- WTeO6 [R-3], neutral V_O defect, at the O-rich extreme: HSE06 formation energy 1.59 eV